gaseous SiH2(iBu), name: dihydrido(isobutyl)silicon by binary-encounter-Bethe (BEB) theory on G0W0 levels//ωB97X-D3(BJ) (remark: this method missed its lab check) => total electron-impact ionization cross section at the peak 16.3 Å²
gaseous Si(GeH3)F3, name: trifluoro(germyl)silane by binary-encounter-Bethe (BEB) theory on Hartree-Fock orbitals with an ωB97M-V threshold (remark: this method missed its lab check) => total electron-impact ionization cross section at the peak 8.76 Å²
gaseous WF5(NiPr2), name: (diisopropylamido)pentafluorotungsten by binary-encounter-Bethe (BEB) theory on Hartree-Fock orbitals with an ωB97M-V threshold (remark: not checked against measurements) => total electron-impact ionization cross section at the peak 23.5 Å², electron energy E_max at peak ionization cross section 95 eV
gaseous TiF4(NMe3), name: tetrafluoro(trimethylamine)titanium by binary-encounter-Bethe (BEB) theory on G0W0 levels//ωB97X-D3(BJ) (remark: not checked against measurements) => total electron-impact ionization cross section at the peak 18.4 Å², electron energy E_max at peak ionization cross section 96 eV
gaseous SnCl3(dmae), name: trichloro(2-dimethylaminoethoxo)tin by binary-encounter-Bethe (BEB) theory on G0W0 levels//ωB97X-D3(BJ) (remark: this method missed its lab check) => total electron-impact ionization cross section at the peak 28.6 Å²
gaseous Sb(OMe), name: methoxoantimony by binary-encounter-Bethe (BEB) theory on Hartree-Fock orbitals with an ωB97M-V threshold (remark: this method missed its lab check) => total electron-impact ionization cross section at the peak 8.84 Å²
gaseous SbBr2(NH2), name: amidodibromoantimony by binary-encounter-Bethe (BEB) theory on G0W0 levels//ωB97X-D3(BJ) (remark: this method missed its lab check) => total electron-impact ionization cross section at the peak 16.0 Å²
gaseous ClF5, name: chlorine pentafluoride by binary-encounter-Bethe (BEB) theory on G0W0 levels//ωB97X-D3(BJ) (remark: this method missed its lab check) => total electron-impact ionization cross section at the peak 8.86 Å²
gaseous As(vinyl), name: vinylarsenic by binary-encounter-Bethe (BEB) theory on G0W0 levels//ωB97X-D3(BJ) (remark: this method missed its lab check) => total electron-impact ionization cross section at the peak 9.56 Å²
gaseous GeBrI, name: bromoiodogermylene by binary-encounter-Bethe (BEB) theory on Hartree-Fock orbitals with an ωB97M-V threshold (remark: this method missed its lab check) => total electron-impact ionization cross section at the peak 13.0 Å²
gaseous GeCl2(PMe3), name: dichloro(trimethylphosphine)germanium by binary-encounter-Bethe (BEB) theory on G0W0 levels//ωB97X-D3(BJ) (remark: this method missed its lab check) => total electron-impact ionization cross section at the peak 24.6 Å²
gaseous Mo(C2Me2)(CO)5, name: (2-butyne)pentacarbonylmolybdenum by binary-encounter-Bethe (BEB) theory on G0W0 levels//ωB97X-D3(BJ) (remark: not checked against measurements) => total electron-impact ionization cross section at the peak 31.8 Å², electron energy E_max at peak ionization cross section 81 eV
gaseous Cr(CO)5(OH2), name: aquapentacarbonylchromium by binary-encounter-Bethe (BEB) theory on G0W0 levels//ωB97X-D3(BJ) (remark: not checked against measurements) => total electron-impact ionization cross section at the peak 22.5 Å², electron energy E_max at peak ionization cross section 92 eV
gaseous GeMe3(vinyl), name: trimethyl(vinyl)germane by binary-encounter-Bethe (BEB) theory on G0W0 levels//ωB97X-D3(BJ) (remark: this method missed its lab check) => total electron-impact ionization cross section at the peak 18.8 Å²
gaseous TaF4(OtBu), name: (tert-butoxo)tetrafluorotantalum by binary-encounter-Bethe (BEB) theory on G0W0 levels//ωB97X-D3(BJ) (remark: not checked against measurements) => total electron-impact ionization cross section at the peak 20.4 Å², electron energy E_max at peak ionization cross section 94 eV
gaseous SiMe3(NHtBu), name: (tert-butylamino)trimethylsilane by binary-encounter-Bethe (BEB) theory on Hartree-Fock orbitals with an ωB97M-V threshold (remark: this method missed its lab check) => total electron-impact ionization cross section at the peak 24.6 Å²
gaseous Hf(SH)3, name: tris(sulfanyl)hafnium by binary-encounter-Bethe (BEB) theory on G0W0 levels//ωB97X-D3(BJ) (remark: not checked against measurements) => total electron-impact ionization cross section at the peak 17.9 Å², electron energy E_max at peak ionization cross section 60 eV
gaseous Te(OH)(OMe), name: hydroxo(methoxo)tellurium by binary-encounter-Bethe (BEB) theory on G0W0 levels//ωB97X-D3(BJ) (remark: this method missed its lab check) => total electron-impact ionization cross section at the peak 11.9 Å²
gaseous IrH(PF3), name: hydrido(trifluorophosphine)iridium by binary-encounter-Bethe (BEB) theory on G0W0 levels//ωB97X-D3(BJ) (remark: not checked against measurements) => total electron-impact ionization cross section at the peak 14.3 Å², electron energy E_max at peak ionization cross section 83 eV
gaseous RuH(PF3)2, name: hydridobis(trifluorophosphine)ruthenium by binary-encounter-Bethe (BEB) theory on G0W0 levels//ωB97X-D3(BJ) (remark: not checked against measurements) => total electron-impact ionization cross section at the peak 18.9 Å², electron energy E_max at peak ionization cross section 96 eV
gaseous TaCl4(hfac), name: tetrachloro(hexafluoroacetylacetonato)tantalum by binary-encounter-Bethe (BEB) theory on Hartree-Fock orbitals with an ωB97M-V threshold (remark: not checked against measurements) => total electron-impact ionization cross section at the peak 28.7 Å², electron energy E_max at peak ionization cross section 94 eV
gaseous LiCp, name: (cyclopentadienyl)lithium by binary-encounter-Bethe (BEB) theory on Hartree-Fock orbitals with an ωB97M-V threshold (remark: this method missed its lab check) => total electron-impact ionization cross section at the peak 13.2 Å²
gaseous SiCl2(NHtBu), name: (tert-butylamido)dichlorosilicon by binary-encounter-Bethe (BEB) theory on Hartree-Fock orbitals with an ωB97M-V threshold (remark: this method missed its lab check) => total electron-impact ionization cross section at the peak 21.1 Å²
gaseous ZrCl2(OH)2, name: dichlorodihydroxozirconium by binary-encounter-Bethe (BEB) theory on G0W0 levels//ωB97X-D3(BJ) (remark: not checked against measurements) => total electron-impact ionization cross section at the peak 15.1 Å², electron energy E_max at peak ionization cross section 76 eV
gaseous SiCpMe3, name: (cyclopentadienyl)trimethylsilane by binary-encounter-Bethe (BEB) theory on G0W0 levels//ωB97X-D3(BJ) (remark: this method missed its lab check) => total electron-impact ionization cross section at the peak 25.7 Å²
gaseous AlH(NHMe), name: hydrido(methylamido)aluminium by binary-encounter-Bethe (BEB) theory on Hartree-Fock orbitals with an ωB97M-V threshold (remark: this method missed its lab check) => total electron-impact ionization cross section at the peak 9.03 Å²
gaseous Ta(NEt2)3, name: tris(diethylamido)tantalum by binary-encounter-Bethe (BEB) theory on G0W0 levels//ωB97X-D3(BJ) (remark: not checked against measurements) => total electron-impact ionization cross section at the peak 52.3 Å², electron energy E_max at peak ionization cross section 68 eV
gaseous SnH2I, name: dihydridoiodotin by binary-encounter-Bethe (BEB) theory on G0W0 levels//ωB97X-D3(BJ) (remark: this method missed its lab check) => total electron-impact ionization cross section at the peak 11.2 Å²
gaseous Mo(PF3), name: (trifluorophosphine)molybdenum by binary-encounter-Bethe (BEB) theory on G0W0 levels//ωB97X-D3(BJ) (remark: not checked against measurements; a ground state's spin is unsure) => total electron-impact ionization cross section at the peak 13.9 Å², electron energy E_max at peak ionization cross section 79 eV
gaseous InCl3(OMe2), name: trichloro(dimethyl ether)indium by binary-encounter-Bethe (BEB) theory on G0W0 levels//ωB97X-D3(BJ) (remark: this method missed its lab check) => total electron-impact ionization cross section at the peak 21.5 Å²
gaseous MoClBr3, name: tribromochloromolybdenum by binary-encounter-Bethe (BEB) theory on G0W0 levels//ωB97X-D3(BJ) (remark: not checked against measurements) => total electron-impact ionization cross section at the peak 21.0 Å², electron energy E_max at peak ionization cross section 64 eV
gaseous Si(OH)4, name: tetrahydroxysilane by binary-encounter-Bethe (BEB) theory on G0W0 levels//ωB97X-D3(BJ) (remark: this method missed its lab check) => total electron-impact ionization cross section at the peak 10.3 Å²